DFT results

| Formula | Space group | System | Functional | Remark | Result |
|---|---|---|---|---|---|
| Si(100)-(2×1), with one H on each dimer atom | - | reaction Si-H* + RuCpEt(CO)2 → Si-Ru(C5H5)(CO)2* + C2H6 (RuCpEt(CO)2 = dicarbonyl(cyclopentadienyl)(ethyl)ruthenium), 1.18 nm² cell, gas at 10 Pa | transition-state theory on optB88-vdW//r2SCAN+rVV10 | r2SCAN+rVV10 missed its lab check on sticking probabilities; a lower path may exist; with estimated vibrations | log10 of the net rate per site in s⁻¹ at 150 °C, ignoring competing reactions -16.7; log10 of the net rate per site in s⁻¹ at 250 °C, ignoring competing reactions -13.5; log10 of the net rate per site in s⁻¹ at 350 °C, ignoring competing reactions -11.4; log10 of the net rate per site in s⁻¹ at 450 °C, ignoring competing reactions -9.8 |
| amorphous In-Ga-Zn-O (In:Ga:Zn = 5:1:3) | - | In atom (bonded to 5 O; 3.57 Å from the defect) at an O vacancy (charge 0; the missing O was bonded to 3 In and 1 Zn; nearest metals In at 1.7 Å, In at 1.8 Å, In at 2.7 Å, Zn at 2.7 Å and In at 3.6 Å) | LAK on r2SCAN geometries | such values missed their lab check, which had only other elements; a learned potential made the glass | ¹¹⁵In NMR quadrupolar coupling parameter C_Q -285 MHz |
| OH/H-terminated Ge(100)-(2×1) (one of each per dimer, all OH on the same side of the dimer row) | - | band of the skeletal bend at N bonded to two C and Hf (mixed with the skeletal bend at Hf bonded to three N and O; rock of CH3 bonded to C; 2 modes per cell) at the reacting site after the step O-H* + Hf(NEtMe)4 → O-Hf(NEtMe)3* + HNEtMe, cell area 1.3 nm² | r2SCAN+rVV10 | the product may have lower forms | share of the assigned vibration in the band 32 % |
| 4H-SiC | P6_3mc, No. 186 | point defect Co_i, 4H polytype, charge 0, spin 1/2, about Cs symmetry, nucleus: Si with 4 C at 1.87 to 1.99 Å and 1 Co at 2.22 Å, 2.22 Å from the atom with the most spin, mean of 2 alike | r2SCAN on HSE06 geometries | this charge is never the stable one | N↑ − N↓ in the atom's Voronoi cell 0.012 electrons |
| Cl_O defect in a-In-Ga-Zn-O with a cation ratio of In:Ga:Zn = 1:3:6 | - | parent site O, CN = 4: Ga (1.83 Å), Zn (1.94, 1.94, 2.40 Å) | HISS | a learned potential made the glass; not checked against measurements; one site in one model | energy of reaction of ½Cl2 with the oxygen vacancy of charge 0 to give a filled site of charge +1 (Fermi level at the bottom of the conduction band, negative if energetically favourable) -1.03 eV; energy of reaction of ½Cl2 with the oxygen vacancy of charge +2 to give a filled site of charge +1 (Fermi level at the bottom of the conduction band, negative if energetically favourable) -2.16 eV |
| SiO2(101) surface (α-cristobalite) bearing 4.9 OH/nm² as single silanols | - | reaction O-Zr(NMe2)3* → O-Zr(NMe2)(NMeCH2)* + HNMe2 (hydrogen transfer between ligands; following O-H* + Zr(NMe2)4 → O-Zr(NMe2)3* + HNMe2; the grafted Zr is bonded to one O and one OH of the surface), 1.63 nm² surface cell | RPBE//r2SCAN+rVV10 | not checked against measurements; a lower path may exist | forward activation energy 1.42 eV |
| Ni5Al3 | Cmmm | Al on Ni's site, site of multiplicity 2 and symmetry mmm, with the a axis shorter than b | r²SCAN | - | defect relaxation volume (128-site supercell) 4.2 Å^3; QTAIM charge of the Al antisite atom 1.93 e |
| amorphous In-Ga-Zn-O (In:Ga:Zn = 1:1:4) | - | O atom (bonded to 4 Zn at 1.92 to 2.06 Å), non-defective cell, melt-quench realization 4 | r2SCAN with semicore states | such values missed their lab check; a learned potential made the glass | ¹⁷O QCC (C_Q) -2.13 MHz |
| Si(001)/Si4O5N2 system | - | Si dangling bond (backed by three Si, a centre of the Pb family) near the interface, 0.9 Å into the Si from interface 1, total charge 0, reaction: Si-H → bare Si + H in a nearby bond | HISS | one path at one site in one model; the same calculation in HSE06 missed its lab check | forward reaction barrier 2.76 eV; activation energy for the reverse reaction, Ea,r 0.61 eV; reaction energy (negative = exothermic) 2.15 eV |
| gas-phase reaction GeH3(nPr) → GeH3 + nPr | - | - | ωB97M-V//PBE0-D3(BJ) | - | bond dissociation enthalpy at 298 K 310.5 kJ/mol; ΔG (298 K, 1 bar) 258 kJ/mol; ΔG (500 K, 1 bar) 222 kJ/mol; ΔG (700 K, 1 bar) 186 kJ/mol |
| OH-terminated amorphous InGaZnO4 (6.9 OH nm⁻²) | - | O atom (bonded to H and C, and to Ga of the surface; donating an H bond to O) of intact adsorbed iPrOH, at a coverage of 0.86/nm² | PBEsol ΔSCF on r2SCAN+rVV10 geometries | not checked against measurements; one small patch, and a learned potential made the glass; the surface is metastable, as it has a lower form | core-level O 1s binding-energy shift (relative to O bonded to H and C in gaseous iPrOH) -0.77 eV |
| reaction CHCHCHCCCHO* + O* → CHCHCHCCCO* + OH* on the Ru(10-11) surface | - | - | r2SCAN+rVV10//rev-vdW-DF2 | not checked against measurements | ΔE_rxn (species adsorbed separately) 0.62 eV |
| thermal ALD of TiSi2 on Si-terminated C54-TiSi2(111) from Ti(N(CH3)2)2Cl2, then Si2Cl6, then H2 | - | doses: 10 Pa for 2 s then 100 Pa for 10 s then 100 Pa for 10 s, with 5 s purges | a mean-field microkinetic model on optB88-vdW//rev-vdW-DF2 (worse than guessing on published processes) | this model missed its lab check; growth from the precursor alone may be false; the model has no sink for the precursor's carbon, so any that stays limits growth; saturation is unsure, as dense layers rebuild the surface; no growth of TiSi2, with solid C favoured; that may be false, as this functional puts deposition too far uphill; the precursor alone deposits more if its residues can form a compound; not yet steady | net growth per cycle of silicon at a deposition temperature of 300 °C 0.0095 atoms/nm²; net growth per cycle of titanium at a deposition temperature of 300 °C 0.012 atoms/nm² |
| Ge at the S site of monolayer GeS in its puckered, phosphorene-type phase (free-standing) | - | - | rev-vdW-DF2 | the same atoms are lower as another defect; such values missed their lab check | (+/0) defect level above the top of the valence band -0.04 eV; (+/0) defect level below the bottom of the conduction band 1.69 eV; (+1/0) transition level referenced to vacuum -5.19 eV; (0/−) defect level above the top of the valence band 1.30 eV; (0/−) defect level below the bottom of the conduction band 0.36 eV; (0/-1) transition level referenced to vacuum -3.86 eV |
| the second transition state in the aqueous cleavage of the Si-N bond of SiF3-NH2 (a cluster model of silicon nitride) by HF with H3O⁺ | - | 3 further explicit waters, etchant at 1 mol/L, its parts already together, associative path; at this point: Si-O forms | ωB97M-V/SMD//B3LYP-D4 | - | Wiberg bond index (WBI) for the Si-N bond to the departing group 0.48; IAO partial charge of the central Si 2.06 e; IAO atomic charge on the departing N atom -0.78 e; Si-O Wiberg bond order (forming bond) 0.05 |
| TiN(100) (bare) versus OH-terminated a-SiO2 at 4.1 per nm² | - | initial uptake of tricarbonyl(trimethylenemethane)ruthenium after the inhibitor pivalic acid (100 Pa; a layer with a one-molecule gap in each cell wherever it stays), 10 Pa precursor partial pressure | transition-state theory on rev-vdW-DF2//r2SCAN+rVV10 (no better than guessing on published processes) | this method missed its lab check on sticking probabilities; first steps on ideal surfaces, not a film's selectivity; one patch of a glass that a learned potential made; the limits are for a further step that takes 1 s or no time; the reference surface relaxed to a lower form; the slab has a lower form; this approach missed its lab check on selectivity; uptake on SiO2 may be too high; uptake on TiN(100) is rough | lower-bound estimate of the decadic logarithm of the uptake-rate ratio of TiN(100) to SiO2 at 150 °C -26.7; upper limit of the common logarithm of the ratio of the uptake rate on the (100) surface of TiN to that on SiO2 at 150 °C -17.8 |
| hydroxylated (-111) face of monoclinic-phase HfO2 bearing 2.3 terminal and 2.3 bridging OH groups per square nanometer | - | surface Hf atom (bonded to 6 O, and to O of the adsorbate; 2.0 Å below the adsorbate-free surface's top heavy atom; one of 2 alike) beside intact adsorbed Hf(OMe)4, at a coverage of 0.76/nm² | PBEsol ΔSCF on r2SCAN+rVV10 geometries | its lab check passed, but had no case like this; its calibration, in a metal, may not carry over; a bond of the surface opens; less sure for a transition metal in a compound | Hf 4f7/2 binding energy (referenced to the vacuum level of the adsorbate-free surface, calibrated to one measured line) 21.00 eV |
| cubic BAs | F-43m, No. 216 | point defect H_i, most stable configuration of each charge state | HSE06 | not checked against measurements | (+/0) defect level above the top of the valence band 0.63 eV; pressure coefficient of the (+1/0) charge transition level with respect to the valence band edge 7 meV/GPa; pressure derivative of the (+1/0) level depth below the conduction-band minimum -13 meV/GPa |
| 3-hexyne adsorbed on TiN(111), with a full layer of O in the places of the next N | - | associative (non-dissociative) adsorption at 0.68 nm⁻² | r2SCAN+rVV10 | an idealized termination; a bond of the surface opens | shortest bond from adsorbate C to surface Ti 2.35 Å; largest C-C bond length change, adsorbed minus free molecule 0.020 Å |
| Sb_Si substitutional defect at the coherent heterointerface of C54 TiSi2(001) and α-quartz SiO2(0001) (O-terminated) | - | area per solute 0.59 nm², commensurate at 1:1 surface cells, twist angle of 0.1°, in-plane strains of -2.9% and -3.4% in SiO2, lattice axes labelled a < b < c | GGA-PBEsol | not checked against measurements; an idealized interface, with no sites tried inside the SiO2 | lowest segregation energy, referenced to a substitutional site in bulk TiSi2 (negative values favour segregation) -1.06 eV |
| polar o-phase of ZrO2 (Pca2₁) | - | (111)-oriented film, ε = -2% (biaxial), monodomain, x1 along the long cell axis, x3 along P referenced to fluorite | r²SCAN | not checked against measurements | stiffness tensor element c11 411 GPa; stiffness tensor element c22 401 GPa; stiffness tensor element c33 382 GPa; stiffness tensor element c23 134 GPa; stiffness tensor element c13 127 GPa; stiffness tensor element c12 169 GPa |
| a-In-Ga-O (cation ratio In:Ga = 1:1) | - | O atom (bonded to 2 In and 1 Ga; 2.93 Å from the defect) at an O vacancy holding two H (charge 0; as two H on metals; the missing O was bonded to 1 In and 2 Ga; nearest metals Ga at 1.9 Å, Ga at 2.0 Å, In at 2.2 Å, In at 3.2 Å and Ga at 3.2 Å) | LAK on r2SCAN geometries | such values missed their lab check; a learned potential made the glass; the sign means little, as η is near 1 | ¹⁷O QCC (C_Q) 5.44 MHz |
| the aqueous cleavage of the Ge-N bond of Ge(OH)3-NHGeH3 (a cluster model of germanium oxynitride) by HCl | - | 3 further explicit waters, etchant at 1 mol/L, its parts already together, associative path | B3LYP-D4/C-PCM | this method missed its lab check | rise in G at 25 °C evaluated between the same two points as the ωB97M-V barrier 40.4 kJ/mol |
| the gas-phase dissociative electron attachment e⁻ + In(allyl)Me2 → In(allyl)Me + CH3⁻ | - | - | CCSD(T)//ωB97X-D3(BJ) | not checked against measurements | thermochemical threshold at 0 K 2.61 eV |